Computed values

formula & symmetry & functional & cell volume per atom [A^3/atom] \\
\hline
ThLi$_5$O$_5$ & C2/m & r²SCAN & 12.1 \\